1. BaCaMgAs2 [Cmc21]: r2SCAN+rVV10 energy of formation -1.32 eV per atom
2. MnLaGeH [P4/nmm]: DFT-r2SCAN energy of formation -0.76 eV per atom
3. NbIBr3 [C2/m]: DFT-r2SCAN energy of formation -0.93 eV per atom
4. potassium hexafluororuthenate(V) (KRuF6) [R-3m]: DFT-r2SCAN energy of formation -2.38 eV per atom
5. Cr3NaSe3S2 [P2_1/m]: DFT-PBE energy of formation -0.74 eV per atom
6. Ca2CuO2Cl2 [I4/mmm]: r2SCAN+rVV10 energy of formation -2.41 eV per atom
7. FeVTi2As2 [Immm]: DFT-r2SCAN energy of formation -0.76 eV per atom
8. SnZn2Cu4Pd [R3m]: DFT-r2SCAN energy of formation -0.12 eV per atom
9. WNaPN4 [I-4]: DFT-PBE energy of formation -0.43 eV per atom
10. AlFeSr2O5 [Ima2]: r2SCAN+U energy of formation -2.88 eV per atom
11. V2CrO4 [P4_122]: r2SCAN+U energy of formation -2.34 eV per atom
12. NiSiP2 [Immm]: DFT-r2SCAN energy of formation -0.20 eV per atom